r²SCAN with semicore states run on amorphous In-Ga oxide (In:Ga = 1:1), In atom (bonded to 5 O at 2.09 to 2.19 Å), defect-free, quenched sample 7 (remark: such values missed their lab check, which had only other elements; a learned potential made the glass) finished: quadrupole coupling C_Q of ¹¹⁵In = 267 MHz
r²SCAN run on amorphous phase of In-Ga-Zn-O with 2:1:3 cation stoichiometry, In atom (bonded to 6 O; 2.82 Å from the defect) at interstitial H (charge -1; as a hydroxyl; nearest metals Zn at 2.4 Å, Ga at 2.4 Å, In at 2.6 Å, In at 2.8 Å and Zn at 3.0 Å) (remark: such values missed their lab check, which had only other elements; a learned potential made the glass; metals trap two of the electrons, and in HSE06 such forms are almost never as stable as charge +1) finished: quadrupole coupling C_Q of ¹¹⁵In = 155 MHz, field-gradient asymmetry η = 0.44
r²SCAN with semicore states run on amorphous phase of In-Ga-Zn-O with 2:3:1 cation stoichiometry, In atom (bonded to 6 O at 2.09 to 2.61 Å), quenched sample no. 7, free of defects (remark: such values missed their lab check, which had only other elements; a learned potential made the glass) finished: quadrupole coupling C_Q of ¹¹⁵In = 196 MHz
LAK on r²SCAN geometries run on amorphous phase of In-Ga-Zn-O with 10:1:1 cation stoichiometry, In atom (neighbours O at 2.17, 2.20, 2.21, 2.29 and 2.31 Å; H at 1.81 Å; nearest metal In at 3.36 Å; 1.81 Å from the defect) at interstitial H (charge -1; as H on metal; nearest metals In at 1.8 Å, In at 2.6 Å, In at 2.9 Å, In at 3.0 Å and In at 3.1 Å) (remark: such values missed their lab check, which had only other elements; a learned potential made the glass; the structure isn't a minimum in HSE06; usually not the lowest form at this charge) finished: quadrupole coupling C_Q of ¹¹⁵In = -273 MHz, field-gradient asymmetry η = 0.53
LAK on r²SCAN geometries run on amorphous phase of In-Ga-Zn-O with 2:1:1 cation stoichiometry, In atom (bonded to 6 O; 2.74 Å from the defect) at interstitial H (charge +1; as a hydroxyl; nearest metals Zn at 2.5 Å, In at 2.5 Å, Ga at 2.7 Å, In at 2.7 Å and In at 2.9 Å) (remark: such values missed their lab check, which had only other elements; a learned potential made the glass; includes a lasting rearrangement of the glass) finished: quadrupole coupling C_Q of ¹¹⁵In = 173 MHz
HSE06 on r²SCAN geometries run on amorphous In-Ga-Zn oxide (In:Ga:Zn = 2:1:2), In atom (bonded to 5 O; 3.11 Å from the defect) at an O vacancy holding one H (charge +1; as H on metal; the missing O was bonded to 2 Ga and 1 Zn; nearest metals Ga at 1.7 Å, Zn at 2.1 Å, Ga at 2.8 Å, Zn at 2.9 Å and In at 3.4 Å) (remark: such values missed their lab check, which had only other elements; a learned potential made the glass; includes a lasting rearrangement of the glass) finished: quadrupole coupling C_Q of ¹¹⁵In = -144 MHz
LAK on r²SCAN geometries run on amorphous indium gallium oxide with an atomic In:Ga ratio of 3:1, In atom (bonded to 4 O at 2.00 to 2.17 Å), quenched sample no. 5, free of defects (remark: such values missed their lab check, which had only other elements; a learned potential made the glass) finished: quadrupole coupling C_Q of ¹¹⁵In = -307 MHz
LAK on r²SCAN geometries run on amorphous indium gallium oxide with an atomic In:Ga ratio of 2:1, In atom (bonded to 5 O at 2.04 to 2.28 Å), quenched sample no. 8, free of defects (remark: such values missed their lab check, which had only other elements; a learned potential made the glass) finished: quadrupole coupling C_Q of ¹¹⁵In = -184 MHz
r²SCAN with semicore states run on amorphous phase of In-Ga-Zn-O with 3:2:1 cation stoichiometry, In atom (bonded to 5 O at 2.10 to 2.25 Å), quenched sample no. 7, free of defects (remark: such values missed their lab check, which had only other elements; a learned potential made the glass) finished: quadrupole coupling C_Q of ¹¹⁵In = 267 MHz
LAK on r²SCAN geometries run on amorphous indium zinc oxide with an atomic In:Zn ratio of 2:1, In atom (neighbours O at 2.08, 2.11, 2.17, 2.25 and 2.35 Å; H at 1.81 Å; nearest metal Zn at 3.03 Å; 1.81 Å from the defect) at interstitial H (charge -1; as H on metal; nearest metals In at 1.8 Å, In at 1.8 Å, In at 3.2 Å, In at 3.5 Å and In at 3.6 Å) (remark: such values missed their lab check, which had only other elements; a learned potential made the glass; usually not the lowest form at this charge; includes a lasting rearrangement of the glass; the sign means little, as η is near 1) finished: quadrupole coupling C_Q of ¹¹⁵In = 161 MHz, field-gradient asymmetry η = 0.94
HSE06 on r²SCAN geometries run on amorphous indium zinc oxide with an atomic In:Zn ratio of 1:2, In atom (bonded to 5 O; to 4 O without the defect; 3.84 Å from the defect) at an O vacancy (charge +2; the missing O was bonded to 1 In and 3 Zn; nearest metals Zn at 1.6 Å, Zn at 2.2 Å, Zn at 2.2 Å, In at 3.2 Å and In at 3.3 Å) (remark: such values missed their lab check, which had only other elements; a learned potential made the glass; includes a lasting rearrangement of the glass) finished: quadrupole coupling C_Q of ¹¹⁵In = -221 MHz
r²SCAN with semicore states run on amorphous In-Ga oxide (In:Ga = 1:2), In atom (bonded to 5 O at 2.05 to 2.32 Å), defect-free, quenched sample 5 (remark: such values missed their lab check, which had only other elements; a learned potential made the glass) finished: quadrupole coupling C_Q of ¹¹⁵In = -302 MHz